Calculated properties

Ag5Al, (11-20) film, about 9 Å thick ({110} on the underlying cubic axes), with Cd for the outermost Ag by r2SCAN -> E_vac − E_F 4.0 eV
CaY4Rh5 in P4/mmm, (110) slab, 4.8 Å thick film by HSE12s -> E_vac − E_F 3.2 eV
Zr4NiGa in I422, (100) slab, 13.3 Å thick film by OFR2 -> E_vac − E_F 3.1 eV
MgIrP in P21/c, (010) slab, 7.7 Å thick film by r2SCAN+SOC -> E_vac − E_F 4.3 eV